We ran r²SCAN+DMFT at 600 K on cubic SrVO3 (Pm-3m) and found that its resistivity's change with a tenth of the assumed scattering rate is 73 %.
When La2Mn2Co15 (R-3m) is calculated with r²SCAN+DMFT at 600 K with a fixed double counting, the resistivity's change with a tenth of the assumed scattering rate is 10 %, the paramagnet's power factor at 600 K by DMFT is 0.0 μW/(cm K²) and the paramagnet's electronic thermal conductivity at 600 K by DMFT is 16.1 W/(m K).